First-principles data

1. diamond-cubic Ge (Fd-3m), interstitial Zn: DFT (r2SCAN) closest zinc–germanium distance, charge state +2 2.55 Å